According to DFT (PBEsol), a free-standing 2D crystal of Mg4I5Br3 (remark: doubtful: the cell and its end members may not have kept one structure) has a mixing enthalpy ΔH_mix with respect to MgI2 and MgBr2 in the same 2D structure of 10.17 meV atom⁻¹.